DFT results

α-cristobalite SiO2(101) with 4.9 single silanols per nm², reaction O-GaEt2* + H2O2 → O-GaEt(OOH)* + C2H6 (co-reactant's ligand exchange; following O-H* + GaEt3 → O-GaEt2* + C2H6; the grafted Ga is bonded to one O and one OH of the surface), 1.63 nm² cell; r²SCAN+rVV10 (remark: charges from the smooth valence density); AIM charge of the reacting Ga atom in the transition structure 1.57 e; AIM charge of the reacting C atom in the transition structure -0.50 e